Calculated properties

Crystal  Symmetry  Theory  Bulk elastic modulus [GPa]
Pt5Cu7  C2/m  PET-OMat-S (machine-learned potential)  180
La3YCu4S4Te4  P1  PET-MAD-S 1.6+D3(BJ) (machine-learned potential)  69